First-principles data

Calculations on AgCuHgGeS4 in I-4 with PET-MAD-S 1.6 (machine-learned potential) (remark: without LO-TO splitting) yield a highest-frequency Γ mode without LO–TO splitting of 347 cm-1. Calculations on Pt8Pb in I4/mmm with SevenNet-l3i5 (machine-learned potential) (remark: without LO-TO splitting) yield a highest-frequency Γ mode without LO–TO splitting of 143 cm-1. With PET-OMAD-S (machine-learned potential), we obtain for CdHg2Zn2S5 in C222_1 (remark: without LO-TO splitting) a highest-frequency Γ mode without LO–TO splitting of 318 cm-1. Calculations on VMnFeAl in F-43m with MACE-MPA-0 (machine-learned potential) (remark: without LO-TO splitting) yield a highest-frequency Γ mode without LO–TO splitting of 348 cm-1. With MACE-MPA-0 (machine-learned potential), we obtain for Cs2NaTa3O9 in P-3m1 (remark: without LO-TO splitting) a highest-frequency Γ mode without LO–TO splitting of 813 cm-1. With MACE-MPA-0+D3(BJ) (machine-learned potential), we obtain for In2Ga4Te3S3 in Cm (remark: without LO-TO splitting) a highest-frequency Γ mode without LO–TO splitting of 297 cm-1. With PET-OMAD-S (machine-learned potential), we obtain for CuInGa4Se8 in P-42m (remark: without LO-TO splitting) a highest-frequency Γ mode without LO–TO splitting of 275 cm-1. With MACE-MPA-0 (machine-learned potential), we obtain for Sr2SnSb2 in Cmc21 (remark: without LO-TO splitting) a highest-frequency Γ mode without LO–TO splitting of 139 cm-1. Calculations on Zr4N2SbS in P-6m2 with PBEsol (remark: without LO-TO splitting) yield a highest-frequency Γ mode without LO–TO splitting of 518 cm-1. Calculations on BaMg2Ag4 in I4/mmm with SevenNet-0 (machine-learned potential) (remark: without LO-TO splitting) yield a highest-frequency Γ mode without LO–TO splitting of 280 cm-1. With HSE06, we obtain for ZrAu4 in I4/m (remark: without LO-TO splitting) a highest-frequency Γ mode without LO–TO splitting of 176 cm-1. Calculations on La2Pt3Pd4 in Fmmm with PBEsol (remark: without LO-TO splitting) yield a highest-frequency Γ mode without LO–TO splitting of 233 cm-1. Calculations on SrY3Mg4 in P4/mmm with r2SCAN (remark: without LO-TO splitting) yield a highest-frequency Γ mode without LO–TO splitting of 218 cm-1. Calculations on Mg2YIn3 in Cmmm with MACE-MPA-0 (machine-learned potential) (remark: without LO-TO splitting) yield a highest-frequency Γ mode without LO–TO splitting of 204 cm-1. Calculations on InGa3Al3P7 in R3m with PBEsol (remark: without LO-TO splitting) yield a highest-frequency Γ mode without LO–TO splitting of 467 cm-1. Calculations on Hf2TaWNi2Si6 in Cm with SevenNet-0 (machine-learned potential) (remark: without LO-TO splitting) yield a highest-frequency Γ mode without LO–TO splitting of 425 cm-1.